Simulation summary

SrAgTeF (space group P4/nmm, No. 129) was studied in AFQMC on cohesion (against r²SCAN), where its change in cohesive energy on going from DFT to auxiliary-field QMC equals -0.05 eV atom⁻¹.
Sc2Ti2O7 (space group C2/m, No. 12) was studied in AFQMC on cohesion (against r²SCAN), where its change in cohesive energy on going from DFT to auxiliary-field QMC equals -0.12 eV atom⁻¹.
Within AFQMC on cohesion (against r²SCAN), BaMgO2 (space group P3121, No. 152) is found to have a change in cohesive energy on going from DFT to auxiliary-field QMC of -0.09 eV atom⁻¹.
CuBe2GaS4 (space group I-42m, No. 121) was studied in AFQMC on cohesion (against r²SCAN), where its change in cohesive energy on going from DFT to auxiliary-field QMC equals 0.01 eV atom⁻¹.
Ag2CdBr4 (space group I-42m, No. 121) was studied in AFQMC on cohesion (against r²SCAN+rVV10), where its change in cohesive energy on going from DFT to auxiliary-field QMC equals -0.08 eV atom⁻¹.
Within AFQMC on cohesion (against r²SCAN+rVV10), NaInSe2 (space group R-3m) is found to have a change in cohesive energy on going from DFT to auxiliary-field QMC of -0.08 eV atom⁻¹.
Within AFQMC on cohesion (against r²SCAN+rVV10), BeSnP2 (space group I-42d, No. 122) is found to have a change in cohesive energy on going from DFT to auxiliary-field QMC of -0.09 eV atom⁻¹.
Within AFQMC on cohesion (against r²SCAN), Ba2OTe (space group P4/nmm, No. 129) is found to have a change in cohesive energy on going from DFT to auxiliary-field QMC of -0.11 eV atom⁻¹.
Within AFQMC on cohesion (against r²SCAN), LiCaP (space group Pnma, No. 62) is found to have a change in cohesive energy on going from DFT to auxiliary-field QMC of -0.07 eV atom⁻¹.
Within AFQMC on cohesion (against r²SCAN+rVV10), Al2SnTe (space group I-42d, No. 122) is found to have a change in cohesive energy on going from DFT to auxiliary-field QMC of -0.07 eV atom⁻¹.
Within AFQMC on cohesion (against r²SCAN), ordered Mg0.5Cd0.5SiP2 (space group I-4, No. 82) is found to have a change in cohesive energy on going from DFT to auxiliary-field QMC of 0.07 eV atom⁻¹.
Within AFQMC on cohesion (against r²SCAN), orthorhombic potassium thiocyanate is found to have a change in cohesive energy on going from DFT to auxiliary-field QMC of 0.02 eV atom⁻¹.
BeSiAsP (space group Cc) was studied in AFQMC on cohesion (against r²SCAN+rVV10), where its change in cohesive energy on going from DFT to auxiliary-field QMC equals -0.13 eV atom⁻¹.
SrCa2(PO4)2 (space group R-3m, No. 166) was studied in AFQMC on cohesion (against r²SCAN), where its change in cohesive energy on going from DFT to auxiliary-field QMC equals -0.07 eV atom⁻¹.
Cs2Mg2Te3 (space group C2/m, No. 12) was studied in AFQMC on cohesion (against r²SCAN+rVV10), where its change in cohesive energy on going from DFT to auxiliary-field QMC equals -0.13 eV atom⁻¹.
Sr2SiS4 (space group P21/m) was studied in AFQMC on cohesion (against r²SCAN), where its change in cohesive energy on going from DFT to auxiliary-field QMC equals 0.04 eV atom⁻¹.
potassium arsenide (space group P63/mmc, No. 194) was studied in AFQMC on cohesion (against r²SCAN+rVV10), where its change in cohesive energy on going from DFT to auxiliary-field QMC equals -0.13 eV atom⁻¹.
Within AFQMC on cohesion (against r²SCAN), Ruddlesden-Popper Ba2ZrS4 is found to have a change in cohesive energy on going from DFT to auxiliary-field QMC of 0.00 eV atom⁻¹.
Within AFQMC on cohesion (against r²SCAN), KMgP (space group P4/nmm, No. 129) is found to have a change in cohesive energy on going from DFT to auxiliary-field QMC of -0.03 eV atom⁻¹.
Within AFQMC on cohesion (against r²SCAN), bismuth oxide (space group P-3m1, No. 164) is found to have a change in cohesive energy on going from DFT to auxiliary-field QMC of 0.08 eV atom⁻¹.
SrGe6N8 (space group Imm2, No. 44) was studied in AFQMC on cohesion (against r²SCAN), where its change in cohesive energy on going from DFT to auxiliary-field QMC equals 0.09 eV atom⁻¹.
zinc telluride was studied in AFQMC on cohesion (against r²SCAN+rVV10), where its change in cohesive energy on going from DFT to auxiliary-field QMC equals -0.16 eV atom⁻¹.
Within AFQMC on cohesion (against r²SCAN), CaC2 (space group I4/mmm) is found to have a change in cohesive energy on going from DFT to auxiliary-field QMC of -0.11 eV atom⁻¹.
ilmenite CdSnO3 (space group R-3) was studied in AFQMC on cohesion (against r²SCAN), where its change in cohesive energy on going from DFT to auxiliary-field QMC equals 0.02 eV atom⁻¹.
ScAl2CON (space group R3m, No. 160) was studied in AFQMC on cohesion (against r²SCAN), where its change in cohesive energy on going from DFT to auxiliary-field QMC equals -0.04 eV atom⁻¹.
Within AFQMC on cohesion (against r²SCAN), lead aluminate (space group Ama2, No. 40) is found to have a change in cohesive energy on going from DFT to auxiliary-field QMC of 0.03 eV atom⁻¹.
Li2Cd2O3 (space group R-3m, No. 166) was studied in AFQMC on cohesion (against r²SCAN), where its change in cohesive energy on going from DFT to auxiliary-field QMC equals 0.01 eV atom⁻¹.
GaSiO3 (space group P-31m) was studied in AFQMC on cohesion (against r²SCAN), where its change in cohesive energy on going from DFT to auxiliary-field QMC equals 0.03 eV atom⁻¹.
Ba2BeN2 (space group I4/mmm, No. 139) was studied in AFQMC on cohesion (against r²SCAN), where its change in cohesive energy on going from DFT to auxiliary-field QMC equals -0.13 eV atom⁻¹.
Within AFQMC on cohesion (against r²SCAN), YScO2(O2) (space group Cm) is found to have a change in cohesive energy on going from DFT to auxiliary-field QMC of -0.05 eV atom⁻¹.
Within AFQMC on cohesion (against r²SCAN+rVV10), GaAlSb2 (space group R3m) is found to have a change in cohesive energy on going from DFT to auxiliary-field QMC of 0.00 eV atom⁻¹.
Within AFQMC on cohesion (against r²SCAN), Mg2Ge3O8 (space group C2/m) is found to have a change in cohesive energy on going from DFT to auxiliary-field QMC of 0.00 eV atom⁻¹.